First-principles data

At the PBEsol ΔSCF on r2SCAN+rVV10 geometries level, a surface As atom (bonded to 3 Ga, and to F of the adsorbate; 0.4 Å below the adsorbate-free surface's top heavy atom) beside reacted F2 (split into F (on As) and F (on Ga)) on bare GaAs(110) (coverage 0.74 per nm²) (remark: its lab check passed, but had no case like this; other products may be lower) shows a ΔE_B(As 3d5/2) relative to the substrate line of 1.20 eV. At the r2SCAN ΔSCF on r2SCAN+rVV10 geometries level, an As atom (bonded to 3 H, and to Ta of the surface) of intact adsorbed AsH3 on bare cubic TaN(100), distorted (coverage 0.65 per nm²) (remark: not checked against measurements; the thin slab distorts; the surface is metastable, as it has a lower form; the slab is probably too thin, so it may be 0.4 eV off; at best metastable, as a reacted form is lower) shows an As 3d5/2 BE shift from As with 3 bonded H neighbors in AsH3 vapor (WF of the adsorbate-free surface added) of -1.94 eV, an As 3d5/2 binding-energy shift excluding final-state relaxation, with the pre-adsorption surface work function added (reference: As bonded to 3 H in gas-phase AsH3) of 1.27 eV and a final-state (FS) term of the As 3d5/2 CLS (ref. As bound to 3 H in AsH3 gas, adsorbate-free surface WF added) of -3.21 eV.